Simulation summary

orthorhombic Zr3O3N2 (No. 63) by DFT-r2SCAN -> shear modulus μ 74 GPa, tensile modulus 196 GPa
monoclinic SrCd2Te2O7 (No. 5) by DFT-r2SCAN -> shear modulus μ 28 GPa, tensile modulus 72 GPa
Fe2Be17 (R-3m) by DFT-r2SCAN -> shear modulus μ 125 GPa, tensile modulus 284 GPa
rhombohedral NaMnP (No. 166) by DFT-r2SCAN -> shear modulus μ 32 GPa, tensile modulus 76 GPa
orthorhombic Fe3B4 (No. 71) by DFT-r2SCAN -> shear modulus μ 163 GPa, tensile modulus 405 GPa
tetragonal Fe9BeAl17 (No. 107) by DFT-r2SCAN -> shear modulus μ 106 GPa, tensile modulus 248 GPa
CoFe2O4 (Imma) by r2SCAN+U -> shear modulus μ 72 GPa, tensile modulus 192 GPa
tetragonal CdZnSe2 (No. 115) by DFT-r2SCAN -> shear modulus μ 21 GPa, tensile modulus 56 GPa
monoclinic Co6Ni4Pd3Cu11 (No. 10) by DFT-r2SCAN -> shear modulus μ 67 GPa, tensile modulus 180 GPa
FeB-type ThSi by DFT-r2SCAN -> shear modulus μ 38 GPa, tensile modulus 101 GPa
Cs20P6TeCl14 (P-3) by DFT-r2SCAN -> shear modulus μ 5 GPa, tensile modulus 14 GPa
In4(C4H10S)F12·H2O (P1) by DFT-r2SCAN -> shear modulus μ 19 GPa, tensile modulus 50 GPa
trigonal Sr3Ag2Hg2P4 (No. 164) by r2SCAN+rVV10 -> shear modulus μ 33 GPa, tensile modulus 84 GPa
Sc2HfNbSi2 (P-4m2) by DFT-r2SCAN -> shear modulus μ 50 GPa, tensile modulus 130 GPa
Fe2Ti3N3 (I4/mmm) by DFT-r2SCAN -> shear modulus μ 152 GPa, tensile modulus 376 GPa
triclinic Cs5GeO3(NH)(NH2) (No. 1) by DFT-r2SCAN -> shear modulus μ 6 GPa, tensile modulus 15 GPa